Calculated properties

formula	space group	functional	result
LiCuTiF6	P312	DFT (r2SCAN)	volume 11 Å3/atom
NiScY	#189	DFT-PBE	magnetic moment per atom 0.0 μ_B/atom